Computed values

[harmonic transition-state theory on r2SCAN+rVV10//rev-vdW-DF2] reaction N2H4* + Cl* → NH2NH* + HCl* on Ir(111) precovered with 7.8 Cl per nm², A = 1.03 nm² (remark: the same calculation in rev-vdW-DF2 missed its lab check on clean surfaces' barriers; the barrier may be too high, as the path starts above the reactants' lowest state; the layer rearranges into a higher form than its reference, and a lower one may exist; the search may have missed a lower arrangement of the layer): log10 of the site-normalized backward rate constant in s⁻¹ at unit coverages, 300 °C = 10.1
[harmonic transition-state theory on RPBE//rev-vdW-DF2] conversion of adsorbed HCHO to adsorbed HCO plus adsorbed hydrogen on Ru(0001) covered beforehand by 0.6 p-cymene per nm², 1.59 nm² cell, cymene: p-cymene (remark: an adsorbed state may be short-lived): log10 of the site-normalized backward rate constant in s⁻¹ at unit coverages, 300 °C = 8.1